Computed values

According to r2SCAN+D3(BJ), HfSn4Se10 (P-3m1, no. 164) has a formation energy of -0.66 eV/atom.
At the r2SCAN+D3(BJ)-ATM level, C3H5N9 (P-1, no. 2) (+3% isotropic strain within the (001) plane) shows an electron effective mass of 2.45 m_e.
According to PBEsol+DMFT, MnFeHfSi2 (I-4m2, no. 119) has a largest lasting moment of a d shell in the paramagnet of 1.993 μB and a largest instantaneous moment of a d shell of 2.554 μB.
At the r2SCAN+D3(BJ) level, C4H6S2 (Fdd2, no. 43) shows a calculated smallest direct gap of 4.047 eV.
At the GGA-PBEsol level, ordered CsSrP0.5As0.5 (P4mm, no. 99) shows a volume of 38.7 Å³/atom.
According to GGA-PBEsol, ordered In0.5Ga0.5N (P-3m1, no. 164) has an electron effective mass of 0.23 m_e.
According to SevenNet-0 (machine-learned potential), Ca5Pt4 (C2/m, no. 12) (+0.75% isotropic strain within the (001) plane) has an energy relative to the unstrained cell of 0.469 meV/atom and a mean in-plane stress, positive in tension of 0.424 GPa.
According to MS0, C6H10Cl4N4Pt (P-1, no. 2) (at 2 GPa) has an electron effective mass of 2.53 m_e.